With B3LYP-D4/C-PCM, we obtain for the second transition state in the aqueous cleavage of the Si-N bond of Si(OH)2F-NHSiH3 (a cluster model of silicon nitride) by HF with H3O⁺ (3 further explicit waters, etchant at 1 mol/L, its parts already together, associative path; at this point: Si-N breaks) a Si–N_LG distance (LG: leaving group) of 2.728 Å and an imaginary frequency (absolute value) of 48 cm⁻¹.
With B3LYP-D4/C-PCM, we obtain for the third intermediate in the aqueous cleavage of the Si-N bond of SiF3-NHSi(OH)3 (a cluster model of silicon nitride) by HF with H3O⁺ (3 further explicit waters, etchant at 1 mol/L, its parts already together, associative path; at this point: adduct) a Si–N_LG distance (LG: leaving group) of 1.969 Å, a length of the new Si-O bond of 1.882 Å and a ∠(new bond, bond to LG) of 86 °.
With B3LYP-D4/C-PCM, we obtain for the first intermediate in the aqueous cleavage of the Si-N bond of Si(OSiH3)2(NH2)-NHSiH3 (a cluster model of silicon oxynitride) by water (3 further explicit waters, in pure water, associative path; at this point: adduct) a Si–N_LG distance (LG: leaving group) of 1.751 Å.
Calculations on the second intermediate in the aqueous cleavage of the Si-N bond of Si(OH)3-N(CH3)2 (a cluster model of SiCN) by water (helped by H3PO4) (3 further explicit waters, etchant at 1 mol/L, associative path; at this point: adduct) with B3LYP-D4/C-PCM yield a Si–N_LG distance (LG: leaving group) of 2.040 Å.
Calculations on the third transition state in the aqueous cleavage of the Si-N bond of Si(OH)2-NH in the ring Si(OH)2NH(SiH2NH)3 (a cluster model of silicon nitride) by acid hydrolysis with H3O⁺ (3 further explicit waters, etchant at 1 mol/L, associative path; at this point: Si-N breaks) with B3LYP-D4/C-PCM yield a Si–N_LG distance (LG: leaving group) of 2.338 Å and an imaginary frequency (absolute value) of 110 cm⁻¹.
Calculations on the first intermediate in the aqueous cleavage of the Si-N bond of Si(CH3)2(NH2)-NHSiH3 (a cluster model of SiCN) by HF with H3O⁺ (3 further explicit waters, etchant at 1 mol/L, its parts already together, associative path; at this point: adduct) with B3LYP-D4/C-PCM yield a Si–N_LG distance (LG: leaving group) of 1.789 Å, a length of the new Si-F bond of 1.787 Å and a ∠(new bond, bond to LG) of 87 °.
With B3LYP-D4/C-PCM, we obtain for the first transition state in the aqueous cleavage of the Si-N bond of Si(NH2)(OH)2-NH2 (a cluster model of silicon nitride) by water (3 further explicit waters, in pure water, associative path; at this point: Si-O forms) a Si–N_LG distance (LG: leaving group) of 1.955 Å, an imaginary frequency (absolute value) of 125 cm⁻¹, a Si···O distance for the bond being formed of 2.181 Å and an angle θ between the incipient bond and the bond to the leaving group (LG) of 174 °.
Calculations on the second transition state in the aqueous cleavage of the Si-N bond of SiF3-N(SiH3)2 (a cluster model of silicon nitride) by HO2⁻ (keeping its O-O bond) (3 further explicit waters, etchant at 1 mol/L, associative path; at this point: Si-O forms) with B3LYP-D4/C-PCM yield a Si–N_LG distance (LG: leaving group) of 1.768 Å, an imaginary frequency (absolute value) of 67 cm⁻¹, a Si···O distance for the bond being formed of 2.823 Å and an angle θ between the incipient bond and the bond to the leaving group (LG) of 83 °.